Computed values

HfZrCN (space group P3m1, trigonal), neutral Hf-on-Zr antisite defect (site 2 of 3), 36-atom cell by r²SCAN+SOC => density of states within about 0.4 eV of the Fermi level 0.216 states/eV per atom
GeS, 2D sheet by r²SCAN+SOC (remark: doubtful) => electron affinity 3.92 eV